First-principles data

## bond-cleaving attack of HF, accompanied by H3PO4, on the Si–N bond of the Si3N4 cluster model Si(NH2)3-N(SiH3)2 in water, associative mechanism, 3 additional explicit waters, preformed etchant complex at 1 mol/L
ωB97M-V/SMD//B3LYP-D4 results
remark: this method missed its lab check; no saddle was found, so a constrained structure stands in for it
electronic energy of the fifth transition state relative to the separated reactants (Si-O forms): -134.5 kJ/mol